DFT-r2SCAN run on nickel manganese selenide NiMnSe2 (P-3m1), temp. 300 K finished: heat-carrier mean free path (median) = 7.6 nm, median heat-carrier speed = 2.3 km s⁻¹, median heat-carrier lifetime = 3.5 ps
r2SCAN+rVV10 run on Te2O3F2 (P-1) finished: mean onsite force constant of the tellurium atoms = 407 N/m, mean onsite force constant of the oxygen atoms = 214 N/m, mean onsite force constant of the fluorine atoms = 110 N/m
DFT-r2SCAN run on silver tin fluoride AgSnF5 (C2/c) finished: enthalpy of formation = -2.26 eV atom⁻¹
r2SCAN+U run on Mg2NbVO6 (R3) (remark: without LO-TO splitting) finished: top zone-centre optical mode = 768 cm⁻¹
HSE06+SOC run on intermetallic BaIn2 (Imma) finished: intrinsic Seebeck coefficient along the a axis at 300 K = -8 μV K⁻¹, intrinsic Seebeck coefficient along the a axis at 600 K = -14 μV K⁻¹, intrinsic Seebeck coefficient along the a axis at 900 K = -15 μV K⁻¹, intrinsic Seebeck coefficient along the b axis at 300 K = 4 μV K⁻¹, intrinsic Seebeck coefficient along the b axis at 600 K = 9 μV K⁻¹, intrinsic Seebeck coefficient along the b axis at 900 K = 12 μV K⁻¹
r2SCAN+SOC run on AgAl3As2Te2 (P-4m2), holes (remark: The undoped crystal's own electrons and holes change the coefficient by 10 μV/K or more up to 10¹⁸ per cm³ at 900 K, and the second set's often at heavier doping and lower temperature too. Those values hang on the gap, and on giving electrons and holes the same relaxation time. r2SCAN usually makes a gap too narrow. HSE06 gives these bands a gap of 1.46 eV) finished: S at carrier concentration 1e+18 cm⁻³ and T = 300 K = 655 μV K⁻¹, S at carrier concentration 1e+19 cm⁻³ and T = 300 K = 458 μV K⁻¹, S at carrier concentration 1e+20 cm⁻³ and T = 300 K = 263 μV K⁻¹, S at carrier concentration 1e+21 cm⁻³ and T = 300 K = 79 μV K⁻¹
HSE06+SOC run on strontium calcium antimonide Sr2Ca3Sb4 (P2_1/c), electrons finished: S at carrier concentration 1e+18 cm⁻³ and T = 900 K = -125 μV K⁻¹, S at carrier concentration 1e+19 cm⁻³ and T = 900 K = -206 μV K⁻¹, S at carrier concentration 1e+20 cm⁻³ and T = 900 K = -326 μV K⁻¹, S at carrier concentration 1e+21 cm⁻³ and T = 900 K = -142 μV K⁻¹
HSE06+SOC run on barium copper tin sulfide BaCu2SnS4 (P3_121), holes finished: S at carrier concentration 1e+18 cm⁻³ and T = 300 K = 522 μV K⁻¹, S at carrier concentration 1e+19 cm⁻³ and T = 300 K = 327 μV K⁻¹, S at carrier concentration 1e+20 cm⁻³ and T = 300 K = 146 μV K⁻¹, S at carrier concentration 1e+21 cm⁻³ and T = 300 K = 50 μV K⁻¹
r2SCAN+rVV10 run on In2SnS (I-42d) finished: mean onsite force constant of the indium atoms = 104 N/m, mean onsite force constant of the tin atoms = 139 N/m, mean onsite force constant of the sulfur atoms = 88 N/m
r2SCAN+U and HSE06 run on manganese fluoride MnF2 (Pbcn) finished: εs = 8.0
HSE06+SOC run on CaPb2UO6 (P21/c), electrons (remark: The electrons are so heavy that they may hop rather than move in bands, which the calculation assumes) finished: S at carrier concentration 1e+18 cm⁻³ and T = 900 K = -817 μV K⁻¹, S at carrier concentration 1e+19 cm⁻³ and T = 900 K = -618 μV K⁻¹, S at carrier concentration 1e+20 cm⁻³ and T = 900 K = -420 μV K⁻¹, S at carrier concentration 1e+21 cm⁻³ and T = 900 K = -217 μV K⁻¹
DFT-r2SCAN run on bismuth magnesium oxide BiMgO3 (R3) finished: average volume per atom = 12.6 Å³ per atom
r2SCAN+U run on strontium cobalt fluoride SrCo2F6 (P-31m), temp. 300 K finished: lattice contribution to the thermal conductivity along a within one grain of size 100 nm = 3.0 W/mK, single-grain lattice thermal conductivity κl (b axis, 100 nm grain) = 3.0 W/mK, lattice thermal conductivity along the c axis within a single 100 nm grain = 2.5 W/mK
DFT-r2SCAN run on strontium platinum ruthenium oxide Sr2PtRuO6 (C2/m), temp. 600 K finished: phonon frequency at which cumulative κ_lat reaches 50% of the total = 53 cm⁻¹, phonon frequency at which cumulative κ_lat reaches 90% of the total = 150 cm⁻¹
HSE06+SOC run on K2PdAs2 (Cmcm), holes finished: S at carrier concentration 1e+18 cm⁻³ and T = 900 K = 755 μV K⁻¹, S at carrier concentration 1e+19 cm⁻³ and T = 900 K = 563 μV K⁻¹, S at carrier concentration 1e+20 cm⁻³ and T = 900 K = 364 μV K⁻¹, S at carrier concentration 1e+21 cm⁻³ and T = 900 K = 164 μV K⁻¹
r2SCAN+rVV10 run on Mg4MnTe4S (I-4), temp. 300 K finished: lattice thermal conductivity along the a axis = 7.0 W/mK, lattice thermal conductivity along the b axis = 7.0 W/mK, κph ∥ c = 6.4 W/mK